r2SCAN+rVV10 gives polar orthorhombic (Pca21) Hf0.5Zr0.5O2 with La on 6.25% of the cation sites and compensating vacancies on 1.56% of the O sites ((001) film at -1% biaxial strain, one quasi-random Hf15Zr15La2O63 cell) an effective coordination number of oxygen of 3.3 and a mean bond length of oxygen atoms of 2.134 Å.
harmonic transition-state theory on optB88-vdW//rev-vdW-DF2 predicts that Al(CH3)2ClI(ads) → Al(CH3)ClI(ads) + CH3(ads) on Al3Ti(110) with Al termination (remark: the same calculation in rev-vdW-DF2 missed its lab check on barriers; further bonds break past the saddle) has a log10 of the rate constant of the forward reaction in s⁻¹ at 200 °C of 1.9, a log10 of the rate constant of the forward reaction in s⁻¹ at 300 °C of 3.9, a log10 of the rate constant of the forward reaction in s⁻¹ at 400 °C of 5.3 and a log10 of the backward rate constant in site⁻¹ s⁻¹ at 300 °C and unit coverages of 1.3.
LAK on r2SCAN geometries predicts that an In atom (neighbours O at 2.13, 2.13, 2.16 and 2.20 Å; nearest metal Zn at 2.82 Å; 3.67 Å from the defect) with the most spin in its sphere at an O vacancy holding one H (charge 0; as H on metal; the missing O was bonded to 1 In, 2 Ga and 1 Zn; nearest metals Ga at 1.8 Å, In at 2.5 Å, Ga at 2.6 Å, Zn at 2.6 Å and Zn at 3.3 Å) in InGaZnO4 (amorphous, low density, 5.53 g/cm³) (remark: a learned potential made the glass; it may ionize in a larger cell; this form is never the stable one in HSE06) has a s-like net spin within the atom's PAW radius of 0.155 electrons, a p-electron spin moment of the atom within its PAW sphere of 0.104 electrons and an atomic d spin population ρd within the PAW radius of -0.001 electrons.
HSE06-D3(BJ)//r2SCAN+rVV10 with a ωB97M-V cluster correction gives the etch step (*Si)GeH3 + H(g) → *Si• + GeH4(g) (H• breaking the last Ge-Si back bond, from the Ge side) on (111)-oriented silicon in which every top surface atom carries one H atom (periodic slab with a lateral area of 1.15 nm²) (remark: not checked against measurements) an E_ads of the reactant (negative if bound) of 0.08 eV, a ΔE_rxn with reactants and products at infinite separation of -0.75 eV, a ΔE_rxn from isolated reactants to adsorbed products (before desorption) of -0.99 eV and an E_des of the gaseous product of 0.24 eV.
r²SCAN gives P-4m2 Si3Ge doped with 1.5×10²¹ cm⁻³ Al (4.17% of the Si sites) (ordered alloy, periodic array of neutral dopants, site beside 2 Si and 2 Ge, at the undoped r2SCAN lattice, a competing form, moved to the site beside 4 Si, site symmetry -42m) (remark: not checked against measurements) an energy relative to the preferred form with site symmetry mm2 of 0.18 eV, an avg. NN bond length at the Al atom of 2.422 Å and a distance of Al from the ideal lattice position of 0.00 Å.
r²SCAN gives an O atom (bonded to 1 In, 1 Ga and 2 Zn; 3.41 Å from the defect) at an O vacancy holding two H (charge +2; as one H on metal and a hydroxyl; the missing O was bonded to 1 In, 2 Ga and 1 Zn; nearest metals Zn at 1.8 Å, In at 2.0 Å, Ga at 2.4 Å, Ga at 2.8 Å and Ga at 3.2 Å) in amorphous oxide with a metal composition of In:Ga:Zn = 1:2:1 (remark: such values missed their lab check; a learned potential made the glass; includes a lasting rearrangement of the glass) a ¹⁷O QCC (C_Q) of 3.38 MHz and a η (EFG) of 0.10.
r²SCAN predicts that Cd-substituted InAs (F-43m, 3.7% Cd occupancy on the In site, 6.6×10²⁰ cm⁻³) (non-SOC calculation, ordered array of charge-neutral dopants, undoped r2SCAN+rVV10 cell parameters) (remark: not checked against measurements) has a hole Fermi energy measured down from the top of the valence band of 0.200 eV and a conduction band edge energy measured from the Fermi level of 0.316 eV.
r2SCAN+rVV10 predicts that the clean TaC(100) surface with an adsorbed Ta_6 cluster (most stable horizontal arrangement) (remark: the program warned about an electronic state) has a minimum Ta–Ta distance within the cluster of 2.60 Å, a shortest bond length to surface C of 2.03 Å, a sum of the Bader charges of the cluster atoms of 1.86 e, a ms of the cluster (Hirshfeld, net) of 2.2 μ_B and a cluster/support interaction energy with the isolated cluster kept at its adsorbed geometry (positive for attraction) of 23.23 eV.